First-principles data

Crystal; Space group; Theory; Frequency of the lowest Γ-point optical mode (negative values denote imaginary frequencies) [cm-1]
trigonal C2 Nb1 Si1; P3m1, trigonal; PET-OMAD-S (machine-learned potential); 52.60
rhombohedral As1 Au1 Bi1 Br1; R3m, rhombohedral; SevenNet-0+D3(BJ) (machine-learned potential); -62.95